Calculated properties

Crystal, Space group, Method, Remark, Result
B2 RhY, "Pm-3m, #221", HSE06+D3, -, μ_spin(Rh) 0.00 μB
Rh2Si, "Pnma, #62", revTPSS, -, μ_spin(Rh) 0.00 μB
HoRh, Pm-3m, AM05, 4f moments left out, μ_spin(Rh) 0.00 μB
SnFeRh2, "I4/mmm, #139", LAK, -, μ_spin(Rh) 0.51 μB; μ_spin(Fe) 3.50 μB